Calculations on a bilayer of PtSSe (Se-Pt-S from the bottom) on ZrS2 in AbC BcA stacking (sites lettered from the bottom, anions in capitals, strained to a common lattice) with rev-vdW-DF2 with spin-orbit coupling (remark: not checked against measurements) yield a valence band edge Ev relative to the upper vacuum level (at fractional position 0.41 along the line from Γ to K) of -6.429 eV, a layer 1 contribution to the VBM (layers counted from the bottom) of 1 %, a layer 2 contribution to the VBM (layers counted from the bottom) of 99 %, a CBM energy at the M point referenced to the top-surface vacuum level of -6.116 eV, a contribution of layer 1 from the bottom to the conduction band minimum of 99 % and a contribution of layer 2 from the bottom to the conduction band minimum of 1 %. Calculations on a 6-layer stack of MoS2 in AbA BcB CaC AbA CaC BcB stacking (sites lettered from the bottom, anions in capitals) with DFT (LDA) (remark: not checked against measurements) yield a VBM energy with the top-side vacuum level set to zero of -5.295 eV and a conduction band minimum relative to the top vacuum level of -4.558 eV. Calculations on a stack of two MoSSe monolayers with opposing dipoles (Se-Mo-S/S-Mo-Se) in the AbA BcB arrangement (-2% in-plane biaxial strain, sites labeled bottom to top, uppercase for anions and lowercase for cations) with HSE06 on r2SCAN+rVV10 geometries (remark: not checked against measurements) yield a valence band maximum at the Γ point with respect to the top-surface vacuum level of -5.238 eV, a layer 1 contribution to the VBM (layers counted from the bottom) of 48 %, a layer 2 contribution to the VBM (layers counted from the bottom) of 52 %, a conduction band edge at a fraction 0.53 of the path from Γ to K with respect to the vacuum level above the slab of -3.553 eV, a contribution of layer 1 from the bottom to the conduction band minimum of 60 % and a contribution of layer 2 from the bottom to the conduction band minimum of 40 %. With rev-vdW-DF2, we obtain for a bilayer of WSSe (S-W-Se from the bottom) on WSSe (Se-W-S from the bottom) in AbA BcB stacking (at -4% biaxial strain, sites lettered from the bottom, anions in capitals) (remark: not checked against measurements) a VBM energy with the top-side vacuum level set to zero of -5.069 eV and a conduction band minimum relative to the top vacuum level of -3.777 eV. Calculations on GaInSe3 monolayer, α-In2Se3 structure, selenium-gallium-selenium-indium-selenium from the bottom (polarization-flipped form with the fourfold metal on top, at the lattice of the polar form with the fourfold metal at the bottom) with HSE06 on r2SCAN+rVV10 geometries (remark: not checked against measurements) yield a VBM with respect to the top-side vacuum level (at 0.38 of the way from Γ to M) of -5.661 eV and an E_CBM(Γ) − E_vac (top side) of -3.824 eV. Calculations on a HfS2-supported HfSSe layer (Se-Hf-S upward) in AbC BaC registry (stacking notation starts at the bottom, capitals mark anions, common in-plane lattice imposed on the layers) with optB86b-vdW (remark: not checked against measurements) yield a VBM energy with the top-side vacuum level set to zero of -5.809 eV and a conduction band minimum relative to the top vacuum level of -5.344 eV. With optB86b-vdW, we obtain for the SnSSe-on-ZrSe2 bilayer, AbC AbC stacked, with the SnSSe layer ordered Se-Sn-S upward (stacking notation starts at the bottom, capitals mark anions, common in-plane lattice imposed on the layers) (remark: not checked against measurements) a VBM energy with the top-side vacuum level set to zero of -6.035 eV and a conduction band minimum relative to the top vacuum level of -5.748 eV. Calculations on a bilayer of H-WSeTe (Se-W-Te from the bottom) in AbA CaC stacking (anion positions in capital letters, lowest atomic plane first) with DFT (LDA) (remark: not checked against measurements) yield a VBM energy with the top-side vacuum level set to zero of -4.266 eV and a conduction band minimum relative to the top vacuum level of -3.447 eV. Calculations on a HfS2-supported PtSSe layer (S-Pt-Se upward) in AbC BaC registry (stacking notation starts at the bottom, capitals mark anions, common in-plane lattice imposed on the layers) with HSE06 on r2SCAN+rVV10 geometries (remark: not checked against measurements) yield a valence band edge Ev relative to the upper vacuum level (at fractional position 0.24 along the line from Γ to K) of -5.989 eV, a layer 1 contribution to the VBM (layers counted from the bottom) of 18 %, a layer 2 contribution to the VBM (layers counted from the bottom) of 82 %, a CBM energy at the M point referenced to the top-surface vacuum level of -4.341 eV, a contribution of layer 1 from the bottom to the conduction band minimum of 99 % and a contribution of layer 2 from the bottom to the conduction band minimum of 1 %. Calculations on a bilayer of α-In2Se3-type In2Te3 (fourfold side down) on α-In2Se3-type In2Te3 (fourfold side up) in AcBbA CbBaC stacking (sites lettered from the bottom, anions in capitals) with HSE06 on r2SCAN+rVV10 geometries (remark: not checked against measurements) yield a VBM with respect to the top-side vacuum level (at 0.29 of the way from Γ to M) of -5.964 eV, a layer 1 contribution to the VBM (layers counted from the bottom) of 50 %, a layer 2 contribution to the VBM (layers counted from the bottom) of 50 %, an E_CBM(Γ) − E_vac (top side) of -4.911 eV, a contribution of layer 1 from the bottom to the conduction band minimum of 50 % and a contribution of layer 2 from the bottom to the conduction band minimum of 50 %. Calculations on a SnS2-supported ZrSSe layer (S-Zr-Se upward) in AbC BaC registry (stacking notation starts at the bottom, capitals mark anions, common in-plane lattice imposed on the layers) with r2SCAN+rVV10 (remark: not checked against measurements) yield a valence band maximum at the Γ point with respect to the top-surface vacuum level of -6.170 eV, a layer 1 contribution to the VBM (layers counted from the bottom) of 0.00 %, a layer 2 contribution to the VBM (layers counted from the bottom) of 100 %, a CBM energy at the M point referenced to the top-surface vacuum level of -5.293 eV, a contribution of layer 1 from the bottom to the conduction band minimum of 95 % and a contribution of layer 2 from the bottom to the conduction band minimum of 5 %. With DFT (r2SCAN), we obtain for the SnS-type monolayer SiGeTe2 with Si and Te in the upper half and Ge and Te in the lower half (energy-minimized from a polar starting model) (remark: not checked against measurements; another form is lower than the polar one) a VBM energy with the top-side vacuum level set to zero of -4.189 eV and a conduction band minimum relative to the top vacuum level of -3.437 eV. Calculations on single-layer TiOI2 with the NbOI2-type structure (energy-minimized from a polar starting model) with PBEsol with spin-orbit coupling (remark: not checked against measurements; rough, as the gap is nearly or fully closed) yield a valence band edge Ev relative to the upper vacuum level (at fractional position 0.09 along the line from Γ to Y) of -5.114 eV and a conduction band minimum relative to the vacuum above (at 0.19 of the way from Γ to X) of -5.038 eV. With r2SCAN+rVV10, we obtain for an SnS-type monolayer of PbTe (relaxed from a polar start) (remark: not checked against measurements; it has no polar well) a valence band maximum relative to the vacuum above, at 0.83 of the way from Γ to X of -4.673 eV and a conduction band minimum relative to the vacuum above (at 0.89 of the way from Γ to X) of -3.158 eV. Calculations on a bilayer of GaSe-type GaInS2 (S-Ga-In-S from the bottom) in AbbA CbbC stacking (anion positions in capital letters, lowest atomic plane first) with rev-vdW-DF2 with spin-orbit coupling (remark: not checked against measurements) yield a valence band edge Ev relative to the upper vacuum level (at fractional position 0.21 along the line from Γ to K) of -6.527 eV, a layer 1 contribution to the VBM (layers counted from the bottom) of 30 %, a layer 2 contribution to the VBM (layers counted from the bottom) of 70 %, an E_CBM(Γ) − E_vac (top side) of -5.215 eV, a contribution of layer 1 from the bottom to the conduction band minimum of 75 % and a contribution of layer 2 from the bottom to the conduction band minimum of 25 %. Calculations on an antiparallel bilayer of GaSe-type AlSe on PtSe2 in AbC BaaB stacking (sites lettered from the bottom, anions in capitals, strained to a common lattice) with DFT (LDA) (remark: not checked against measurements) yield a VBM energy with the top-side vacuum level set to zero of -5.430 eV and a conduction band minimum relative to the top vacuum level of -4.287 eV.